DFT results

With GFN1-xTB (tight binding), we obtain for NbW2MoSe8 [#25] (+1.5% (010) biaxial strain, out-of-plane dimension fixed) a calculated E_g of 0.00 eV.
With DFT-PBEsol, we obtain for KLaTa2O6 [#123] a unit cell dimension a of 4.023 Å, a c-axis length of 7.991 Å, a ρ of 8.164 g/cm³ and a mean NN distance of 2.162 Å.
Calculations on Fe2CuNi [#166] with SevenNet-0 (machine-learned potential) yield a modulus of rigidity (Hill average) of 62.78 GPa, a Young's modulus (Voigt–Reuss–Hill average) of 166.2 GPa, a single-crystal elastic constant C11 of 297.9 GPa, a single-crystal elastic constant C12 of 110.7 GPa, a single-crystal elastic constant C13 of 43.47 GPa and a single-crystal elastic constant C33 of 424.6 GPa.
Calculations on Sn2HfS6 [#164] (-1% biaxial strain parallel to (0001)) with DFT-PBEsol yield a direction-averaged hole mass m_h (harmonic mean) of 0.361 m0.